Computed values

At the PBEsol level, InGa₄N₄Sb in Imm2 shows a density of states N(E) averaged over approximately EF ± 0.4 eV of 0.101 states/eV per atom.
According to N12, a neutral Nb vacancy (site 1 of 5) in TaNb12Sb3 in Pmmm (32-atom cell) has a density of states N(E) averaged over approximately EF ± 0.4 eV of 0.878 states/eV per atom.
At the vdW-DF2 level, Fe replacing Cr in Hf₂Mo₃Cr in R-3m (1 out of 4) shows a density of states N(E) averaged over approximately EF ± 0.4 eV of 0.746 states/eV per atom, a spin polarisation of the electronic states near the Fermi level of 2.24 %, a total spin moment ms of the cell of 0.456 μB and a largest atomic spin magnetic moment of 0.548 μB.
At the LDA level, a neutral Mo vacancy defect in TiMoAl₄ in I-4m2 (48-atom host supercell) shows a density of states N(E) averaged over approximately EF ± 0.4 eV of 0.580 states/eV per atom.